DFT results

| Formula | Functional | Remark | Shortest Al–Ru bond length between adsorbate and surface [Å] | Shortest Cl–Ru bond length between adsorbate and surface [Å] | Largest Al-Cl bond length inside the adsorbate [Å] |
|---|---|---|---|---|---|
| AlCl2 adsorbed on the Ru (0001) facet | rev-vdW-DF2 | some starts fell apart, so it may be short-lived | 2.54 | 2.49 | 2.29 |